Simulation summary

Task: estimate the ωB97M-V//ωB97X-D3(BJ) result for the gas-phase ion-pair formation e⁻ + Ti(MeCp)Br3 → TiBr3⁻ + MeCp⁺ + e⁻ (remark: not checked against measurements; a ground state's spin is unsure).
Answer: thermodynamic threshold energy at 0 K 8.59 eV

Task: estimate the PBE0-D3(BJ)//ωB97X-D3(BJ) result for the gas-phase dissociative electron attachment e⁻ + TaBr → Ta + Br⁻ (remark: not checked against measurements; a ground state's spin is unsure; an atom's spin-orbit lowering may be too small).
Answer: thermodynamic threshold energy at 0 K 0.38 eV

Task: estimate the ωB97M-V//ωB97X-D3(BJ) result for the gas-phase dissociative electron attachment e⁻ + Hhfac → CF3CCHC(O)CF3⁻ + OH (parent molecule: hexafluoroacetylacetone (enol)) (remark: not checked against measurements).
Answer: thermodynamic threshold energy at 0 K 2.11 eV

Q: What does PBE0-D3(BJ)//ωB97X-D3(BJ) give for the gas-phase dissociative ionization e⁻ + WF6(NHMe2) → WF6 + HNMe2⁺ + 2 e⁻ (remark: not checked against measurements)?
A: The thermodynamic threshold energy at 0 K is 8.66 eV.

Task: estimate the B2GP-PLYP-D3(BJ)//ωB97X-D3(BJ) result for the gas-phase DI channel e⁻ + CF3O → 2e⁻ + COF2⁺ + F (parent molecule: trifluoromethoxy radical) (remark: not checked against measurements).
Answer: thermodynamic threshold energy at 0 K 13.86 eV

Q: What does r²SCAN-D4//ωB97X-D3(BJ) give for the gas-phase ion-pair formation e⁻ + C2F5COF → CF3CFCFO⁺ + F⁻ + e⁻ (parent molecule: pentafluoropropionyl fluoride) (remark: not checked against measurements)?
A: The thermodynamic threshold energy at 0 K is 11.34 eV.

Task: estimate the r²SCAN-D4//ωB97X-D3(BJ) result for the gas-phase dissociative electron attachment e⁻ + GeMe3(dmae) → GeMe2(dmae)⁻ + CH3 (dmae: 2-dimethylaminoethoxo) (remark: not checked against measurements).
Answer: thermodynamic threshold energy at 0 K 1.59 eV

Q: What does B2GP-PLYP-D3(BJ)//ωB97X-D3(BJ) give for the dissociative attachment of a free electron to TaF4(NCO) (gas phase, products TaF3(NCO)⁻ and F) (remark: not checked against measurements)?
A: The thermodynamic threshold energy at 0 K is 4.00 eV.

Task: estimate the ωB97M-V//ωB97X-D3(BJ) result for the gas-phase ion-pair formation e⁻ + Ru(PhEt)(dmbd) → Ru(PhEt)⁻ + dmbd⁺ + e⁻ (PhEt: ethylbenzene, dmbd: 2,3-dimethylbutadiene) (remark: not checked against measurements).
Answer: thermodynamic threshold energy at 0 K 11.65 eV

Q: What does r²SCAN-D4//ωB97X-D3(BJ) give for the dissociative attachment of a free electron to FeF2(CO)3 (gas phase, products FeF(CO)3⁻ and F) (remark: not checked against measurements)?
A: The thermodynamic threshold energy at 0 K is 0.35 eV.

Q: What does PBE0-D3(BJ)//ωB97X-D3(BJ) give for the gas-phase dissociative ionization e⁻ + ZnMe2(NHMe2) → ZnMe(NHMe2)⁺ + CH3 + 2 e⁻ (remark: not checked against measurements)?
A: The thermodynamic threshold energy at 0 K is 7.83 eV.

Q: What does ωB97M-V//ωB97X-D3(BJ) give for the gas-phase dissociative ionization e⁻ + Zr(NEtMe)3 → Zr(NEtMe)2 + NEtMe⁺ (rearranged) + 2 e⁻ (remark: not checked against measurements; a ground state's spin is unsure; spin-contaminated)?
A: The thermodynamic threshold energy at 0 K is 8.99 eV.